{"compound": "PdAuSn8", "space_group": "C222", "system": "-0.75% biaxial strain in the (001) plane", "method": "WC", "remark": "doubtful", "N(E) within ~0.2 eV of E_F [states/eV per atom]": 0.394}
{"compound": "Al4P2AsSb", "space_group": "R3m, rhombohedral", "method": "GFN1-xTB (tight binding)", "bulk elastic modulus [GPa]": 69}